According to GGA-PBEsol, polar Pca2₁ Hf0.5Zr0.5O2 with cation-site fractions of 6.25% Ba and 6.25% W (fully relaxed, one Hf14Zr14Ba2W2O64 SQS, uniform shift-across (SA) switching path through Pbcm, O passing through the cation planes) (remark: not checked against measurements) has a polarization reversal barrier of 115.6 meV per formula unit, a relative energy of the reversed state (initial state = 0, dopants not redistributed) of 1.1 meV per formula unit and a P_s along c (ΔP/2) of 77.5 μC cm⁻².
At the HSE06 on r²SCAN+rVV10 geometries level, S-substituted polar orthorhombic ZrO2 (Pca2_1) with S on 1.56% of the anion sites (Zr32O63S simulation cell under stress-free conditions, homogeneous 180° switching through the Pbcm structure with oxygen crossing the metal-atom planes) (remark: not checked against measurements) shows a polarization reversal barrier of 143.1 meV per formula unit.